Compound & Symmetry & System & Functional & Remark & Result \\
\hline
ZnV₂O₄ & I4₁/amd, #141 & Cu on the Zn site, 1 out of 4 & PBEsol & not the ground state; doubtful: the cell isn't fully relaxed & density of states within about 0.4 eV of the Fermi level 0.675 states/eV per atom; spin polarisation near the Fermi level 71.82 %; net spin moment of the cell 14.22 μB; largest spin moment on one atom 1.411 μB \\
Co₂AgAl₂ & R3m, #160 & neutral missing Co atom (next to 6 Al and 6 Co), 35-atom supercell & r2SCAN & - & mean outward shift of the defect site's first shell of neighbours 0.007 Å; largest shift of a host atom 0.219 Å \\
ZrTa₃C₄ & I4/mmm, #139 & neutral missing Ta atom (site 2 of 2), 32-site supercell, all Δμ = 0 relative to the elemental phases & optB88-vdW & doubtful: it includes the strain energy of another functional's geometry & defect formation energy 4.57 eV \\
TaNi & P4/nmm, #129 & - & r²SCAN+rVV10 & - & energy of formation -0.24 eV/atom \\
WMn₂Si & Fm-3m, #225 & - & PET-OMat-S (machine-learned potential) & without LO-TO splitting & top optical phonon 331 cm-1 \\
VPd₂Au & R3m, #160 & - & r2SCAN & - & density of states within about 0.2 eV of the Fermi level 0.894 states/eV per atom; mean Fermi velocity 4.139 10⁵ m/s \\
(11-20)-oriented InGa₃N₂As₂ surface & R3m, #160 & 3.6 Å slab & HSE12s+SOC & - & calculated band gap 2.38 eV \\
(010)-oriented K₂HgTe₂ surface & C2/m, #12 & 10.6 Å slab & MS-PBEl & - & ionization energy 4.67 eV \\
CaCuAs & P31m, #157 & Ni on the Cu site, 1 out of 9 & r2SCAN & - & net spin moment of the cell 0.926 μB; largest spin moment on one atom 0.710 μB \\
CdSn₂I₆ & C2/m, #12 & neutral I interstitial, 27-atom supercell & HSE06+D3(BJ) & doubtful: the cell, or its vacuum, may be too small for this result & calculated widest gap near the Fermi level 0.839 eV; calculated gap between filled and empty levels 0.000 eV \\
Sn4PtSe10 & P-3m1 & neutral Sn vacancy (site 2 of 2), 45-atom cell, from the pure elements & rVV10 & - & defect formation energy 3.61 eV \\
La₂AgCu & Pmn2₁, #31 & - & HSE06 & - & density of states within about 0.2 eV of the Fermi level 0.525 states/eV per atom \\
BaMoO3 & R-3m & Ce substituting for Ba, 1 in 7 & HSE06 & - & density of states within about 0.4 eV of the Fermi level 0.384 states/eV per atom \\
Pt₂SSeTe₂ & P-3m1, #164 & As on the S site, 1 out of 6 & r²SCAN+D3(BJ) & - & substitution energy -0.39 eV \\
HfZrPtSe6 & Cm & sheet, 1 layer & HSE12+SOC & - & electron affinity 4.42 eV \\
Pt₈Ga & I4/mmm, #139 & - & PBEsol & - & density of states within about 0.4 eV of the Fermi level 0.955 states/eV per atom \\
(11-20)-oriented YbAgBi surface & P6₃mc, #186 & 9.6 Å slab & r2SCAN & doubtful: the average over energy may be far from the value at the Fermi level itself, and can even change the other way & density of states within about 0.2 eV of the Fermi level 2.832 states/eV per atom \\
IrCo2Ni & P-6m2 & (11-20) surface, 5.2 Å film & HSE06 & - & net moment 1.54 μB/atom \\
K₂Cu₄Nb₂TeSe₇ & P1, #1 & pair arrangement: intermediate & PBEsol & - & interaction energy of the pair (negative for attraction) -0.033 eV \\
YAu₂Al₂ & I4/mmm, #139 & neutral missing Y atom, 25-atom supercell & PBEsol & - & density of states within about 0.4 eV of the Fermi level 0.493 states/eV per atom \\
RhAuCu₄ & F-43m, #216 & neutral Au antisite on the Cu site, 24-atom supercell & OFR2 & - & density of states within about 0.4 eV of the Fermi level 0.466 states/eV per atom \\
Mg2Sn2PAs3 & C2 & N substituting for P, 1 in 4 & evGW0@r²SCAN & - & calculated widest gap near the Fermi level 1.041 eV; calculated gap between filled and empty levels 1.041 eV \\
Pd₈Al₂Sb & C2/m, #12 & - & PBEsol & - & density of states within about 0.4 eV of the Fermi level 0.427 states/eV per atom; shear modulus (Hill average) 42.40 GPa; Young's modulus (Hill average) 117.2 GPa; Poisson's ratio (Hill average) 0.382; longitudinal speed of sound in a polycrystal 4.636 km/s; transverse speed of sound in a polycrystal 2.024 km/s \\
CaMgBi₂ & P4/nmm, #129 & - & SevenNet-0 (machine-learned potential) & - & volume 30.1 Å³/atom \\